DFT results

According to r²SCAN, the (110) surface of Y2RuCo in Fm-3m (7.1 Å film) has a calculated band gap of 0.00 eV.
At the GGA-PBEsol level, AuCuIn (110) in I4mm, no. 107 (9.6 Å thick layer) shows a calculated band gap of 0.00 eV.
According to EV93, MgPb2S2Se (11-20) in P3m1, no. 156 (4.1 Å thick layer) has a calculated band gap of 2.57 eV.
According to BEEF-vdW, Co3Pt5 in P4/mmm, no. 123 has a calculated band gap of 0.00 eV.